With harmonic transition-state theory on r2SCAN+rVV10//rev-vdW-DF2, we obtain for the reaction Ru(Me-amd)2(CO)2* → Ru(Me-amd)(CO)2* + Me-amd* on Ru(10-15) precovered with 23.6 B per nm² (1.69 nm² cell, Me-amd: N,N'-dimethylacetamidinate) (remark: the same calculation in rev-vdW-DF2 missed its lab check on clean surfaces' barriers; the search may have missed a lower arrangement of the layer; the barrier may be too low, as DFT didn't follow the whole path) a 200 °C forward rate constant, log10(k/s⁻¹) of -1.5, a 300 °C forward rate constant, log10(k/s⁻¹) of 1.1, a 400 °C forward rate constant, log10(k/s⁻¹) of 2.8, a lg(k_rev/s⁻¹) at 300 °C, site-normalised, unit coverages of -34.6 and a log10 of the reactive sticking probability at 300 °C of 0.0.

With harmonic transition-state theory on rev-vdW-DF2, we obtain for (CH₃)₃CNH₂* → (CH₃)₃CNH* + H* on Mo(110) already carrying 2.9 × 10¹⁴ (CH₃)₃CN/cm² (in-plane cell area 1.75 nm²) (remark: this method missed its lab check on clean surfaces' barriers; may be too fast, as any rise to the separated fragments isn't counted) a 200 °C forward rate constant, log10(k/s⁻¹) of 5.9, a 300 °C forward rate constant, log10(k/s⁻¹) of 7.1, a 400 °C forward rate constant, log10(k/s⁻¹) of 8.0 and a common logarithm of the reaction probability per surface collision from the gas phase at 300 °C, layer blocking not included of -7.8.

With harmonic transition-state theory on rev-vdW-DF2, we obtain for the reaction RhO(EtCp)* → RhO* + (EtCp)* on Rh(100) (remark: this method missed its lab check on barriers; a bond is so stretched that an adsorbate may be little more than its pieces; further bonds break past the saddle) a 200 °C forward rate constant, log10(k/s⁻¹) of 6.0, a 300 °C forward rate constant, log10(k/s⁻¹) of 7.1 and a 400 °C forward rate constant, log10(k/s⁻¹) of 7.9.

With harmonic transition-state theory on optB88-vdW//rev-vdW-DF2, we obtain for the reaction Ir(MeCp)(chd)* → Ir(cyclo[C(CH2)CHCHCHCH])(chd)* + H* on Ir(211) precovered with 7.7 NH per nm² (1.82 nm² cell, chd: 1,3-cyclohexadiene) (remark: the same calculation in rev-vdW-DF2 missed its lab check on clean surfaces' barriers; an adsorbate's ring lies on the surface, and has nearly left its metal; may be too fast, as any rise to the separated fragments isn't counted) a 200 °C forward rate constant, log10(k/s⁻¹) of 2.6, a 300 °C forward rate constant, log10(k/s⁻¹) of 4.4 and a 400 °C forward rate constant, log10(k/s⁻¹) of 5.6.

Calculations on the reaction Ni(CH2CHCH2)(Cp)* → Ni(CH2CHCH2)* + (Cp)* on Al/Ni-terminated NiAl(110) precovered with 3.0 (Cp) per nm² (in-plane cell area 1.64 nm²) with harmonic transition-state theory on optB88-vdW//rev-vdW-DF2 (remark: the same calculation in rev-vdW-DF2 missed its lab check on clean surfaces' barriers; the barrier may be too high, as the path starts above the reactants' lowest state; DFT didn't follow the whole path; may be too fast, as any rise to the separated fragments isn't counted) yield a 200 °C forward rate constant, log10(k/s⁻¹) of -10.8, a 300 °C forward rate constant, log10(k/s⁻¹) of -6.7, a 400 °C forward rate constant, log10(k/s⁻¹) of -3.9 and a common logarithm of the reaction probability per surface collision from the gas phase at 300 °C, layer blocking not included of -18.1.